Crystal  Symmetry  Theory  Result
Fe<sub>2</sub>Co<sub>3</sub>Si  P-3m1  r2SCAN, with independent particles  extinction coefficient k of the film at 193 nm 1.70; n (film, λ = 193 nm) 1.97; thickness for OD 3 at 193 nm 62 nm
BaSr<sub>2</sub>Sc<sub>2</sub>O<sub>5</sub>I<sub>2</sub>  I4/mmm  a learned potential, harmonic, on a structure that the potential relaxed and DFT didn't  wavenumber of the lowest-lying q = 0 optical phonon computed with an ML potential (negative for an unstable mode) 49 cm⁻¹; maximum phonon frequency at Γ from a machine-learned interatomic potential (no NAC) 718 cm⁻¹; minimum phonon frequency over cell-doubling q-points with a machine-learned interatomic potential (negative values denote imaginary frequencies) 16 cm⁻¹; wavenumber of the largest imaginary mode from a machine-learned force field (written as negative, 0 if absent) 0 cm⁻¹; highest phonon frequency from a machine-learned interatomic potential 773 cm⁻¹; average vibrational frequency calculated with a machine-learned force field 251 cm⁻¹